r2SCAN gives AuHgIn (R-3m) a ρ_calc of 11.96 g/cm^3, a decomposition energy ΔE_d (compound minus competing phases) of 35 meV atom⁻¹, an E_coh of 2.25 eV/atom and a DOS at E_F of 0.38 per eV per atom.
r2SCAN gives Al2 K8 O7 (Pa-3, #205) a ρ_calc of 2.65 g/cm^3, a decomposition energy ΔE_d (compound minus competing phases) of 58 meV atom⁻¹ and an E_coh of 3.94 eV/atom.
r2SCAN predicts that Cd4 Mg2 Na1 Te8 Y1 (P-3m1, #164) has a ρ_calc of 4.95 g/cm^3, a decomposition energy ΔE_d (compound minus competing phases) of 22 meV atom⁻¹ and an E_coh of 2.87 eV/atom.
r2SCAN predicts that Co3 Hf1 (R-3m, #166) has a ρ_calc of 11.31 g/cm^3, a decomposition energy ΔE_d (compound minus competing phases) of 51 meV atom⁻¹, an E_coh of 5.33 eV/atom and a DOS at E_F of 0.98 per eV per atom.
r2SCAN+rVV10 gives Bi3 In1 (P4/nmm, #129) a ρ_calc of 8.86 g/cm^3, a decomposition energy ΔE_d (compound minus competing phases) of 88 meV atom⁻¹, an E_coh of 2.50 eV/atom and a DOS at E_F of 0.42 per eV per atom.
PBEsol predicts that HfRhSi (P-62m) has a ρ_calc of 11.15 g/cm^3, a decomposition energy ΔE_d (compound minus competing phases) of 30 meV atom⁻¹ and a DOS at E_F of 0.65 per eV per atom.
r2SCAN gives AgGeSbS3 (P21/c) a ρ_calc of 4.67 g/cm^3, a decomposition energy ΔE_d (compound minus competing phases) of 63 meV atom⁻¹ and an E_coh of 3.26 eV/atom.
PBEsol predicts that B2 Rh2 Sr1 (I4/mmm, #139) has a ρ_calc of 6.71 g/cm^3, a decomposition energy ΔE_d (compound minus competing phases) of 29 meV atom⁻¹ and a DOS at E_F of 0.15 per eV per atom.
r2SCAN predicts that alpha-PbO2-type GeO2 (Pbcn) has a ρ_calc of 6.35 g/cm^3, a decomposition energy ΔE_d (compound minus competing phases) of 36 meV atom⁻¹ and an E_coh of 4.97 eV/atom. Experiment gives GeO2 (phase not stated) a density of 4.25 g/cm³ and a cohesive energy of 5.01 eV per atom (heats of formation).
r2SCAN predicts that Ba1 F6 Hf1 (R-3, #148) has a ρ_calc of 6.02 g/cm^3, a decomposition energy ΔE_d (compound minus competing phases) of 29 meV atom⁻¹ and an E_coh of 5.87 eV/atom.
r2SCAN gives AlTa3O6 (P6322) a ρ_calc of 10.13 g/cm^3, a decomposition energy ΔE_d (compound minus competing phases) of 127 meV atom⁻¹ and an E_coh of 7.10 eV/atom.
r2SCAN predicts that spinel MgSc2S4 has a ρ_calc of 2.66 g/cm^3, a decomposition energy ΔE_d (compound minus competing phases) of -14 meV atom⁻¹ and an E_coh of 5.15 eV/atom.
r2SCAN predicts that Al1 In1 O6 Zn3 (R3m, #160) has a ρ_calc of 5.72 g/cm^3, a decomposition energy ΔE_d (compound minus competing phases) of 34 meV atom⁻¹ and an E_coh of 4.53 eV/atom.
r2SCAN gives Be1 Nb5 Zn2 (I4/mcm, #140) a ρ_calc of 7.87 g/cm^3, a decomposition energy ΔE_d (compound minus competing phases) of 50 meV atom⁻¹, an E_coh of 4.94 eV/atom and a DOS at E_F of 0.77 per eV per atom.
r2SCAN gives K2 S4 Si1 (P-1, #2) a ρ_calc of 1.88 g/cm^3, a decomposition energy ΔE_d (compound minus competing phases) of 31 meV atom⁻¹ and an E_coh of 3.69 eV/atom.
r2SCAN predicts that As2 Co2 K1 (I4/mmm, #139) has a ρ_calc of 5.33 g/cm^3, a decomposition energy ΔE_d (compound minus competing phases) of -56 meV atom⁻¹, an E_coh of 3.57 eV/atom and a DOS at E_F of 0.36 per eV per atom.